Calculated properties

| compound | space group | functional | energy of formation [eV/atom] |
|---|---|---|---|
| NbH | I4/mmm, tetragonal | DFT-PBEsol | -0.23 |